First-principles data

| crystal | case | method | Hirshfeld charge on the Si atom [e] | Hirshfeld charge on the lone H on the central Si [e] | Hirshfeld charge on the methyl ligand [e] | Hirshfeld charge on each Cl atom [e] | Hirshfeld spin population on the Si atom | Hirshfeld spin population on the lone H on the central Si |
|---|---|---|---|---|---|---|---|---|
| gaseous SiHMeCl2⁺ | doublet, cation of: dichloro(methyl)silane | ωB97X-D3(BJ) | 0.50 | 0.02 | 0.34 | 0.07 | 0.17 | 0.05 |